First-principles data

WSTe (R3m) | DFT (LDA) | mean electron effective mass: 0.43 electron masses
barium nickel fluoride (BaNiF4) (Cmc2_1), ε = +1.5% along [100], all other strain components zero | vdW-DF (remark: doubtful) | mean electron effective mass: 1.85 electron masses